First-principles data

## Ir(Me-amd)(CO)2 adsorbed on Ir(111) precovered with 11.2 Al per nm², 1.61 nm² cell, Me-amd: N,N'-dimethylacetamidinate
rev-vdW-DF2 results
remark: the surface itself rearranges; an adsorbed state may be short-lived; the search may have missed a lower arrangement of the layer
net adsorbate charge (Bader partitioning of the electron density): -3.86 e
ΔΦ (after minus before adsorption): -0.28 eV
highest-frequency harmonic mode of the adsorbate: 3068 cm⁻¹

## SiH2 adsorbed on Ru/Si-terminated CsCl-type RuSi(110) precovered with 15.4 F per nm², 0.97 nm² cell
rev-vdW-DF2 results
remark: the surface itself rearranges; the layer rearranges into a lower form than its reference; the search may have missed a lower arrangement of the layer; may include a further rebuilding of the surface; the layer is metastable
net adsorbate charge (Bader partitioning of the electron density): 0.57 e
ΔΦ (after minus before adsorption): -0.20 eV
highest-frequency harmonic mode of the adsorbate: 2270 cm⁻¹

## atomic Cl adsorbed on Si-terminated tetragonal MoSi2(112) precovered with 3.6 (Cp) per nm², 1.65 nm² cell
rev-vdW-DF2 results
remark: the search may have missed a lower arrangement of the layer
net adsorbate charge (Bader partitioning of the electron density): -0.73 e
ΔΦ (after minus before adsorption): 0.13 eV
highest-frequency harmonic mode of the adsorbate: 282 cm⁻¹

## Zr(CH3)CpCl2 adsorbed on Al-terminated D023-ZrAl3(110)
rev-vdW-DF2 results
net adsorbate charge (Bader partitioning of the electron density): -1.13 e
Δφ on adsorption at 1.47 nm² per adsorbate: -0.35 eV
highest-frequency harmonic mode of the adsorbate: 3169 cm⁻¹